DFT results

We ran r²SCAN on BaGa4O7 (#31) and found that its minimum Ga–O interatomic distance is 1.81 Å and its minimum Ba–O interatomic distance is 2.65 Å. When La2Al4O9 (#55) is calculated with r²SCAN, the minimum Al–O interatomic distance is 1.74 Å and the minimum La–O interatomic distance is 2.30 Å. We ran r2SCAN+rVV10 on RbLi2(NH2)3 (Cmcm) and found that its minimum N–H interatomic distance is 1.02 Å, its minimum Li–N interatomic distance is 2.03 Å and its minimum Rb–N interatomic distance is 3.06 Å. We ran r2SCAN+U on LaCoSeO6 (#149) and found that its minimum Se–O interatomic distance is 1.80 Å, its minimum Co–O interatomic distance is 1.90 Å and its minimum La–O interatomic distance is 2.43 Å. We ran r²SCAN on Ba3Sc2WO9 (#164) and found that its minimum W–O interatomic distance is 1.93 Å, its minimum Sc–O interatomic distance is 2.02 Å and its minimum Ba–O interatomic distance is 2.86 Å. We ran r²SCAN on double perovskite NaLaMgTeO6 and found that its minimum Te–O interatomic distance is 1.86 Å, its minimum Mg–O interatomic distance is 1.98 Å, its minimum Na–O interatomic distance is 2.41 Å and its minimum La–O interatomic distance is 2.44 Å. We ran r²SCAN on MgAlON (#29) and found that its minimum Al–O interatomic distance is 1.85 Å, its minimum Al–N interatomic distance is 1.87 Å and its minimum Mg–O interatomic distance is 1.99 Å. When RbErO2 (#166) is calculated with r²SCAN, the minimum Er–O interatomic distance is 2.28 Å and the minimum Rb–O interatomic distance is 2.90 Å.